First-principles data

r2SCAN run on Gd5Lu3O12 in I212121 finished: volume = 15.0 A^3/atom
r2SCAN run on La2InSn intermetallic in Amm2, no. 38 finished: volume = 32.7 A^3/atom
r2SCAN run on LaCoNi in Imma finished: volume = 19.5 A^3/atom
r2SCAN+rVV10 run on Rb2NaBi intermetallic in P6_3/mmc, no. 194 finished: volume = 42.5 A^3/atom